First-principles data

In2CuGa3O6 [#12] by r2SCAN meta-GGA => smallest first-neighbour distance of oxygen 1.946 Å, maximum first-shell O–neighbour separation r_max 2.226 Å
SrGa4O7 [#15] by HSE06 hybrid DFT => smallest first-neighbour distance of oxygen 1.799 Å, maximum first-shell O–neighbour separation r_max 1.887 Å